DFT results

Crystal & Space group & Case & Theory & Remark & eQV_zz/h at the ⁷⁵As nucleus [MHz] & Asymmetry parameter η & Spin density integrated over the atom's Voronoi cell [electrons] & Integrated s spin density inside the atomic PAW sphere [electrons] & d-orbital spin population in the atom's PAW sphere [electrons] \\
\hline
zinc-blende GaAs & F-43m & Mg on Ga's site next to interstitial H, charge -1, spin 1/2, about Cs symmetry, nucleus: As with 3 Ga at 2.41 to 2.42 Å, 1 H at 2.55 Å and 1 Mg at 2.55 Å, 2.55 Å from the atom with the most spin & hybrid DFT (HSE06) & this charge is never the stable one; not fully relaxed & -99.9 & 0.01 & 0.015 & 0.006 & 0.003 \\